Computed values

| crystal | space group | system | functional | remark | dissolution enthalpy under solute-saturated conditions [eV] | volume difference relative to the pure host [Å³ per solute atom] |
|---|---|---|---|---|---|---|
| Mo3Al2C | P4132 | dilute Si solute | r2SCAN | it replaces Al | 0.57 | -1.9 |
| antiperovskite Mn4N | - | dilute point defect O_N | r2SCAN | - | 1.38 | 2.1 |
| CuAu-I-type MnPt | - | S in dilute solid solution | r2SCAN | it replaces Pt | 2.89 | 4.5 |
| Ba4 Nb1 O12 Rh3 | R-3m, #166 | Al in dilute solid solution | r2SCAN | it replaces Rh | 0.17 | -2.6 |